Calculated properties

[DFT-r2SCAN] Ir (Fm-3m, No. 225), cleavage along a (111) plane decorated with O interstitials, Γ_O = 3.91 nm⁻² (1 per 4 primitive 2D cells), cell charge q = 0, cleaved between atomic planes spaced by 2.22 Å (remark: not checked against measurements): segregation energy per O atom from the bulk to the relaxed fracture surface (negative for an embrittler) = -4.09 eV, relative change in relaxed work of separation with respect to the pure crystal = -50.9 %, energy per unit cross-sectional area to cleave into two relaxed surfaces = 2.48 J m⁻²